DFT results

Crystal & Symmetry & System & Functional & Remark & Result \\
\hline
Co1 Ni3 Si8 & Pm-3m, cubic & - & SevenNet-l3i5 (machine-learned potential) & - & formation enthalpy -0.40 eV atom⁻¹ \\
BaSrHf2O6 & P4/mmm & -0.8% biaxial strain in the (001) plane & GGA-PBE & - & mean atomic volume 14.3 Å³/atom \\
As1 F1 Sr2 & P4/mmm, tetragonal & biaxially strained by -3% in the (001) plane & GGA-PBEsol & - & mean atomic volume 24.1 Å³/atom \\
Bi1 Fe2 O6 Sc1 & R3, rhombohedral & biaxially strained by -4.5% in the (0001) plane & LDA & doubtful: the run may have ended in a false, metastable or unconverged electronic or spin state & net spin moment 0.56 Bohr magnetons per atom \\
Bi2 Se1 Te2 & R3m, rhombohedral & +1.6% [1-100] uniaxial strain & PBE+D3(BJ) & - & hole conductivity effective mass (directional harmonic mean) 0.093 m₀; energy relative to the unstrained structure 1.235 meV/atom; stress along the uniaxial loading direction (positive for tension) 0.799 GPa \\
Pb2HfRuO6 & Fm-3m & - & GGA-PBE & - & net spin moment 0.20 Bohr magnetons per atom \\
HfTa2O6 & P-3m1 & - & MACE-MPA-0 (machine-learned potential) & doubtful: it relaxed to a cell whose proportions differ from the given one's by over 8% & lowest zone-center optical phonon frequency (negative if imaginary) 61.13 cm^-1 \\
N2 Si1 Zn1 & R3m, rhombohedral & - & r²SCAN & - & electron effective mass 0.25 m₀ \\
Bi2 S2 Te1 & I4_1md, tetragonal & - & PET-MAD-S 1.6 (machine-learned potential) & without LO-TO splitting & highest Γ-point phonon frequency 313 cm^-1 \\
ZrSiO4 & Cmmm & - & PBEsol+U & - & calculated smallest direct gap 1.382 eV \\
α-AgF2 & Pbca, orthorhombic & biaxially strained by +2% in the (001) plane & r2SCAN+D3(BJ) & - & longest center-to-vertex distance in the Ag coordination polyhedron 2.107 Å; strain perpendicular to the (001) plane -2.584 % \\
B2PN & - & sheet, +1.5% biaxial strain in its plane & r²SCAN & without LO-TO splitting & highest Γ-point phonon frequency 1188 cm^-1 \\
Nb3C2 & Pnma & - & GGA-PBE & - & electronic density of states near the Fermi level (within about 0.4 eV) 0.495 states/eV per atom \\
Al3 O6 V1 & R3, rhombohedral & biaxially strained by -1% in the (0001) plane & GGA-PBE & - & length of lattice vector a 4.844 Å; length of lattice vector c 13.41 Å; D_calc 4.167 g/cm^3; mean nearest-neighbour (NN) spacing 1.880 Å; distance from aluminum to the closest atom in its first coordination shell 1.853 Å; longest center-to-vertex distance in the Al coordination polyhedron 2.016 Å \\
C2 Hf1 Nb1 & P-6m2, hexagonal & - & PET-OMat-S (machine-learned potential) & - & lowest zone-center optical phonon frequency (negative if imaginary) 99.09 cm^-1 \\
C1 N1 Zr2 & C2/m, monoclinic & biaxially strained by +3.6% in the (001) plane & AM05 & - & calculated electronic band gap 0.00 eV \\